DFT results

atomic N adsorbate on a free-standing single layer of MoSe2, coverage of 0.66 nm⁻² | RPBE-D3//r2SCAN+rVV10 (remark: not checked against measurements; at best metastable, as a reacted form is lower in r2SCAN+rVV10) | adsorption energy (negative if bound) -1.84 eV | adsorption energy (against half a free N2 molecule) 3.22 eV
freestanding (100)-oriented Hf0.5Zr0.5O2 thin film 6 cation layers thick, cut from the ferroelectric orthorhombic Pca2_1 phase, polar direction c, Hf and Zr on alternate planes, 1×2 cell, adsorbate-free, 1 Ba on the Hf sublattice with 1 O vacancy per 51 Å² cell, dopants in the innermost layers | one-shot HSE06 on r2SCAN+rVV10 orbitals and geometries (remark: not checked against measurements; the k-mesh can miss a band edge) | ionisation energy (face with the higher vacuum level before doping) 7.74 eV | ionisation energy (face with the lower vacuum level before doping) 8.41 eV | electron affinity (face with the higher vacuum level before doping) 2.87 eV | electron affinity (face with the lower vacuum level before doping) 3.54 eV | theoretical band gap (counting any surface states) 4.87 eV
the (10-13)[1-210] symmetric tilt grain boundary in hcp Ru, pulled along its normal at 0 K with the lateral lattice held, 44-site bicrystal 2.7 Å across at its narrowest with boundaries 13 Å apart, 450 eV cutoff, strain counted from the clean bicrystal's length | r2SCAN meta-GGA | distance between the Ru-Ru neighbours that the load stretches most (at 0% strain) 2.69 Å | radius of the largest void, to the nearest nucleus (at 0% strain) 2.0 Å
short-circuited Ru(0001)/wurtzite AlN(0001)/Ru(0001) capacitor, 8 cation planes thick, hcp Ru strained to fit the film, abrupt single-domain model, with 1 N added for each outermost cation at its top interface, polarized toward the top interface | PBEsol on r2SCAN+rVV10 geometries (remark: the same calculation in HSE06 missed its lab check) | electron barrier (interface that the polarization points away from) 2.60 eV | electron barrier (interface that the polarization points toward) 2.71 eV | hole barrier (interface that the polarization points away from) 1.62 eV | hole barrier (interface that the polarization points toward) 1.51 eV
antiferrodistortive SrTiO3, Ir_Ti defect, in the q = -1 charge state | r2SCAN meta-GGA (remark: such values missed their lab check) | initial-state O 1s binding-energy shift from the perfect crystal (mean over 6 atoms 2.0 Å from the defect's centre) 0.53 eV
V_O in a-In-Ga-O (In:Ga = 1:2), avg. over sites | HSE06 + transition-state theory with r2SCAN prefactors (remark: a learned potential made the glass; not checked against measurements; leaves out hops that are too fast for the theory, which lowers the mean) | log10 of the lowest-barrier hop's rate per second (charge +2, the vacancy moves, at 100 °C) 2.5 | log10 of the lowest-barrier hop's rate per second (charge +2, the vacancy moves, at 250 °C) 5.3 | log10 of the lowest-barrier hop's rate per second (charge +2, the vacancy moves, at 400 °C) 7.0
adsorbed Mo atom on the Si termination of C11b MoSi2(112), terminating atoms displaced, lowest energy found at the periodicity of the truncated bulk | r2SCAN meta-GGA (remark: not checked against measurements; a lower path may exist; may depend on the cell's size; uses lower magnetic states in which it wasn't relaxed; this form of the face wouldn't be stable in equilibrium) | Vineyard attempt frequency (across [11-1]) 61 THz | magnitude of the saddle's imaginary frequency (across [11-1]) 3.0 THz
bare 4H-SiC(11-20), etch step Cl2(g) → 2 Cl (each on 1 Si) (Cl2 breaking its Cl-Cl bond), 1.07 nm² cell | rev-vdW-DF2//r2SCAN+rVV10 (remark: not checked against measurements; a spin crossing wasn't calculated; the path was followed in a higher electronic state; the saddle may be that of another motion) | activation barrier (from the adsorbed state) 0.00 eV | transition-state energy (relative to the separated reactants) -0.71 eV
W54Si36C10 (amorphous), melt-and-quench method | DFT (PBEsol) (remark: a learned potential made the glass) | density of states at the Fermi level 0.47 states/(eV atom)
GaN, In_Ga-V_Ga associate, charge -3, atom: Ga with 4 N at 1.84 to 1.99 Å, 3.1 Å from the defect | r2SCAN meta-GGA | Bader charge of Ga (ground state) 1.60 e | change in the Bader charge of Ga (from the perfect crystal) -0.01 e
N dangling bond (backed by three Ga) with added OH near the interface of Si3N4 on the polar faces of GaN, depth 1.0 Å in the GaN, N-polar (000-1) face against Si3N4, interface 2 | TASK (remark: one site in one model; one charge is only metastable; the glass itself may hold the carrier; a lower structure may be missing; a nearby site is lower; a lower state of another sort isn't counted; its depth differs with its charge; the same calculation in HSE06 missed its lab check) | transition level above valence band of GaN (+1/0) -0.14 eV
zinc-blende InP (F-43m), Au on In's site, charge +1, spin 3/2, about Td symmetry, nucleus: Au with 4 P at 2.45 to 2.46 Å, part of the defect and with the most spin | HSE06 hybrid DFT (remark: transition-metal guests' couplings missed their lab check; the ground state is unsure; the orbital term is left out, and may be large) | principal ¹⁹⁷Au hyperfine value (smallest in size) -62.8 MHz | principal ¹⁹⁷Au hyperfine value (middle in size) -62.8 MHz | principal ¹⁹⁷Au hyperfine value (largest in size) -62.8 MHz | core-polarization part of the isotropic ¹⁹⁷Au hyperfine coupling -16.9 MHz